DFT results

formula  case  theory  remark  coverage-induced change in adsorption energy from the clean surface (positive if weaker) [eV]
SiH4 on Si-terminated tetragonal MoSi2(112) with 12.1 preadsorbed O atoms per nm²  cell cross-section 1.24 nm^2  r2SCAN+rVV10//rev-vdW-DF2  the same calculation in rev-vdW-DF2 missed its lab check on clean surfaces; the surface itself rearranges; the layer has a lower arrangement that the search missed; may include a further rebuilding of the surface; it binds differently on the clean surface  -0.21
O atom adsorbed on Ru(0001) at an O precoverage of 5.0 nm⁻²  cell cross-section 1.59 nm^2  r2SCAN+rVV10//rev-vdW-DF2  the same calculation in rev-vdW-DF2 missed its lab check on clean surfaces; the clean surface's cell may differ in width  0.58
Ir(EtCp)(cod) adsorbed on Ir(111) precovered with 7.4 O per nm²  1.61 nm² cell, cod: 1,5-cyclooctadiene  r2SCAN+rVV10//rev-vdW-DF2  the same calculation in rev-vdW-DF2 missed its lab check on clean surfaces; includes a transfer of charge that depends on the cell, and is probably overstated; it binds differently on the clean surface  0.04
H2O adsorbed on Mo(110) precovered with 2.3 (Cp) per nm²  1.75 nm² cell  rev-vdW-DF2  this method missed its lab check on clean surfaces; the clean surface's cell may differ in width  0.09
Cu(dmap)2 adsorbed on Al-terminated θ-CuAl2(001) precovered with 5.5 CH3 per nm²  1.83 nm² cell, dmap: 1-dimethylamino-2-propoxide  optB88-vdW//rev-vdW-DF2  the same calculation in rev-vdW-DF2 missed its lab check on clean surfaces; the surface itself rearranges; the layer rearranges into a higher form than its reference, and a lower one may exist; it binds differently on the clean surface  0.88
atomic H adsorbed on Si-terminated C54-TiSi2(111) precovered with 15.4 Si per nm²  1.82 nm² cell  RPBE//rev-vdW-DF2  the same calculation in rev-vdW-DF2 missed its lab check on clean surfaces; the surface itself rearranges; the layer rearranges into a lower form than its reference; the layer is metastable; the clean surface's cell may differ in width  -0.17
CO adsorbed on Co/Si-terminated CoSi(100) precovered with 3.8 CO per nm²  cell cross-section 1.56 nm^2  optB88-vdW//rev-vdW-DF2  the same calculation in rev-vdW-DF2 missed its lab check on clean surfaces; the clean surface's cell may differ in width  0.00
atomic C adsorbed on Al/Sc-terminated Al3Sc(111) precovered with 14.6 N per nm²  1.16 nm² cell  optB88-vdW//rev-vdW-DF2  the same calculation in rev-vdW-DF2 missed its lab check on clean surfaces; the surface itself rearranges; the layer rearranges into a higher form than its reference, and a lower one may exist; an adsorbed atom has sunk below the surface; the layer has a lower arrangement that the search missed; may include a further rebuilding of the surface  -0.75